Computed values

Si<sub>2</sub>N<sub>2</sub>O glass, reaction Si-N + NH3 → Si-NH2 + H-N of one molecule with one Si-N bond, single site selected for a low product, r(Si–N) = 1.87 Å, 1 O + 3 N on the attacked Si, 3 Si on the leaving N, angles to the bond 89°/153° by transition-state theory on r2SCAN+rVV10 (remark: not checked against measurements; a learned potential made the glass; the highest of 2 saddles; no tunnelling or back reaction) -> pre-exponential factor including the ZPE term at 900 °C (log10 of the value in s⁻¹) 13.0
carbon-doped oxide (SiCOH) with one CH3 per Si (amorphous Si<sub>22</sub>C<sub>22</sub>O<sub>33</sub>H<sub>66</sub> model), reaction Si-CH3 + H2 → Si-H + CH4 of one molecule with one Si-CH3 bond, for one representative 1.85 Å Si–C bond, attacked Si coordinated by 3 O and 1 C, leaving C by 3 H and 1 Si, at 110°, 111° and 112° to the breaking bond by transition-state theory on r2SCAN+rVV10 (remark: not checked against measurements; the glass is a bond-switching model; other bonds change too; no tunnelling or back reaction) -> pre-exponential factor including the ZPE term at 900 °C (log10 of the value in s⁻¹) 10.4
carbon-doped oxide (SiCOH) with one CH3 for every three Si (amorphous Si<sub>30</sub>C<sub>10</sub>O<sub>55</sub>H<sub>30</sub> model), reaction Si-CH3 + H2O → Si-OH + CH4 of one molecule with one Si-CH3 bond, at one 1.83 Å Si–C linkage selected for a low-energy saddle point, target Si bonded to 3 O and 1 C, leaving C to 3 H and 1 Si, with Si–C–X angles of 110°, 111° and 112° by transition-state theory on r2SCAN+rVV10 (remark: not checked against measurements; the glass is a bond-switching model; no tunnelling or back reaction) -> pre-exponential factor including the ZPE term at 900 °C (log10 of the value in s⁻¹) 12.9
organosilicate glass (SiCOH) with CH2 as a quarter of its bridges (modelled as Si32C16O48H32), reaction Si-O + HCl → Si-Cl + H-O of one molecule with one Si-O bond, at one 1.62 Å bond picked as typical, with the attacked Si bonded to 4 O, and the leaving O to 2 Si at an angle of 144° to the bond by transition-state theory on r2SCAN+rVV10 (remark: not checked against measurements; the glass is a bond-switching model; the attacked bond doesn't fully break; no tunnelling or back reaction) -> pre-exponential factor including the ZPE term at 900 °C (log10 of the value in s⁻¹) 11.6
FSG dielectric (SiOF) with [F] = 7 at.% (Si<sub>36</sub>F<sub>8</sub>O<sub>68</sub>), reaction Si-O + HF → Si-F + H-O of one molecule with one Si-O bond, one bond chosen as representative, 1.62 Å long, coordination 4 O at the attacked Si and 2 Si at the leaving O, angle at that O 150° by transition-state theory on r2SCAN+rVV10 (remark: not checked against measurements; the glass is a bond-switching model; no tunnelling or back reaction) -> pre-exponential factor including the ZPE term at 900 °C (log10 of the value in s⁻¹) 12.4
hydrogenated amorphous SiCN with 39 atomic percent hydrogen (simulated as Si<sub>36</sub>N<sub>22</sub>C<sub>28</sub>H<sub>54</sub>), reaction Si-CH3 + CH3OH → Si-OCH3 + CH4 of one molecule with one Si-CH3 bond, for one representative 1.87 Å Si–C bond, attacked Si coordinated by 1 N and 3 C, leaving C by 3 H and 1 Si, at 111°, 111° and 112° to the breaking bond by transition-state theory on r2SCAN+rVV10 (remark: not checked against measurements; the glass is a bond-switching model; no tunnelling or back reaction) -> pre-exponential factor including the ZPE term at 25 °C (log10 of the value in s⁻¹) 15.0, log10 of the rate constant in s⁻¹ from the pre-reaction complex at 400 °C -4.3, common logarithm of the rate per bond in s⁻¹ at sorption equilibrium with 1 bar of gas at 400 °C -8.6, pre-exponential factor including the ZPE term at 400 °C (log10 of the value in s⁻¹) 13.7, log10 of the rate constant in s⁻¹ from the pre-reaction complex at 900 °C 3.0, common logarithm of the rate per bond in s⁻¹ at sorption equilibrium with 1 bar of gas at 900 °C -2.8
organosilicate glass (SiCOH) with two methyl groups to three Si (modelled as Si27C18O45H54), reaction Si-O + HCl → Si-Cl + H-O of one molecule with one Si-O bond, at one 1.62 Å bond picked as typical, with the attacked Si bonded to 4 O, and the leaving O to 2 Si at an angle of 139° to the bond by transition-state theory on r2SCAN+rVV10 (remark: not checked against measurements; the glass is a bond-switching model; rough, as the saddle's unstable mode wasn't resolved; no tunnelling or back reaction) -> pre-exponential factor including the ZPE term at 900 °C (log10 of the value in s⁻¹) 11.6
amorphous silicon nitride with 20 at.% incorporated H (SiN:H, simulated as Si<sub>44</sub>N<sub>62</sub>H<sub>26</sub>), reaction Si-N + NH3 → Si-NH2 + H-N of one molecule with one Si-N bond, for a single 1.78 Å bond selected for its low transition-state energy, attacked Si coordinated by 1 H and 3 N, leaving N by 3 Si at 107° and 120° to that bond by transition-state theory on r2SCAN+rVV10 (remark: not checked against measurements; the glass is a bond-switching model; rough, as the saddle's unstable mode wasn't resolved; no tunnelling or back reaction) -> pre-exponential factor including the ZPE term at 900 °C (log10 of the value in s⁻¹) 12.8
B-doped silica glass with B/Si = 4/15 (simulated as Si<sub>30</sub>B<sub>8</sub>O<sub>72</sub>), reaction B-O + HF → B-F + H-O of one molecule with one B-O bond, at one 1.37 Å bond chosen for a low-energy saddle point, where the B under attack has 3 O neighbours and the leaving O has 1 B and 1 Si, its other bond lying at 124° to this one by transition-state theory on r2SCAN+rVV10 (remark: not checked against measurements; the glass is a bond-switching model; no tunnelling or back reaction) -> pre-exponential factor including the ZPE term at 900 °C (log10 of the value in s⁻¹) 12.5
SiO<sub>2</sub> glass, reaction Si-O + H2S → Si-SH + H-O of one molecule with one Si-O bond, attack on the Si of an SiO4 unit at one 1.63 Å bond chosen for a low saddle point, leaving O shared by 2 Si with a bridging angle of 117° by transition-state theory on r2SCAN+rVV10 (remark: not checked against measurements; a learned potential made the glass; no tunnelling or back reaction) -> pre-exponential factor including the ZPE term at 900 °C (log10 of the value in s⁻¹) 12.8
P-doped amorphous SiO2 (PSG) with eight Si atoms for every P atom (simulation cell Si<sub>32</sub>P<sub>4</sub>O<sub>74</sub>), reaction Si-O + HF → Si-F + H-O of one molecule with one Si-O bond, one bond chosen as representative, 1.6 Å long, coordination 4 O at the attacked Si and 2 Si at the leaving O, angle at that O 156° by transition-state theory on r2SCAN+rVV10 (remark: not checked against measurements; the glass is a bond-switching model; no tunnelling or back reaction) -> pre-exponential factor including the ZPE term at 25 °C (log10 of the value in s⁻¹) 12.3, log10 of the rate constant in s⁻¹ from the pre-reaction complex at 400 °C -1.0, common logarithm of the rate per bond in s⁻¹ at sorption equilibrium with 1 bar of gas at 400 °C -3.8, pre-exponential factor including the ZPE term at 400 °C (log10 of the value in s⁻¹) 11.8, log10 of the rate constant in s⁻¹ from the pre-reaction complex at 900 °C 4.3, common logarithm of the rate per bond in s⁻¹ at sorption equilibrium with 1 bar of gas at 900 °C 0.1
BPSG (Si<sub>28</sub>B<sub>6</sub>P<sub>4</sub>O<sub>75</sub> model, Si:B:P = 14:3:2), reaction Si-O + H2 → Si-H + H-O of one molecule with one Si-O bond, attack on the Si of an SiO4 unit at one 1.61 Å bond chosen for a low saddle point, leaving O shared by 2 Si with a bridging angle of 149° by transition-state theory on r2SCAN+rVV10 (remark: not checked against measurements; the glass is a bond-switching model; other bonds change too; no tunnelling or back reaction) -> pre-exponential factor including the ZPE term at 25 °C (log10 of the value in s⁻¹) 11.3, log10 of the rate constant in s⁻¹ from the pre-reaction complex at 400 °C -0.4, common logarithm of the rate per bond in s⁻¹ at sorption equilibrium with 1 bar of gas at 400 °C -7.5, pre-exponential factor including the ZPE term at 400 °C (log10 of the value in s⁻¹) 11.7, log10 of the rate constant in s⁻¹ from the pre-reaction complex at 900 °C 4.7, common logarithm of the rate per bond in s⁻¹ at sorption equilibrium with 1 bar of gas at 900 °C -1.6